Computed values

Q: What does PBEsol give for neutral Al_As in Al2 As1 P1 (Pca21) (32-atom cell)?
A: The theoretical gap between filled and empty levels is 0.187 eV.

Q: What does rVV10 give for neutral V_Te (next to 1 Hf and 2 Zr) in Hf3 S5 Te3 Zr1 (Pm) (24-atom cell) (remark: doubtful: the moment doesn't fit the electron count, so bands are partly filled on this k-mesh)?
A: The net spin moment of the cell is 0.782 μB and the largest spin moment on one atom is 0.092 μB.

Q: What does r2SCAN give for Cu3 In1 Sn4 Sr2 (P-4m2)?
A: The lattice constant a is 4.515 Å and the lattice constant c is 11.56 Å.

Task: estimate the PBEsol result for Br1 Te2 Tl5 (I4/mcm).
Answer: theoretical gap between filled and empty levels 0.000 eV